First-principles data

Task: estimate the PBEsol on r2SCAN geometries result for an extra Sn atom in porous organosilicate glass (SiCOH) with two methyl groups to three Si (in charge state +1, EF = (E_VBM + E_CBM)/2, averaged over the most favourable site per cell) (remark: not checked against measurements; the glass is a bond-switching model).
Answer: E_sol (ref. bulk Sn) 2.56 eV and incorporation energy relative to an isolated Sn atom -1.00 eV

Task: estimate the r²SCAN result for copper replacing molybdenum in Mo3Al intermetallic [Pm-3n] (Δμi ≤ 0 and vacancy E_f ≥ 0 as the only bounds on the rich limits, no limits from other compounds) (remark: not checked against measurements).
Answer: solution energy of Cu under Mo-rich conditions, relative to bulk Cu 1.81 eV and solution energy of Cu under Al-rich conditions, relative to bulk Cu 1.47 eV